{"formula": "aqueous [In(C5H7O2)2(H2O)2]⁺", "case": "octahedral, singlet, ligand bound by 4 carbonyl O; ligand, in any protonation state: acetylacetonate", "xc": "B3LYP-D4/C-PCM with no outer waters", "shortest bond length from In to the ligand's carbonyl O [Å]": 2.129, "longest bond length from In to the ligand's carbonyl O [Å]": 2.144, "d(In–OH2) [Å]": 2.262}